{"compound": "gaseous IrCp(C2Me2)", "system": "name: (2-butyne)(cyclopentadienyl)iridium", "method": "ωB97M-V without VV10//ωB97X-D3(BJ)", "remark": "not checked against measurements", "isotropic static electronic polarizability [Å3]": 20.5}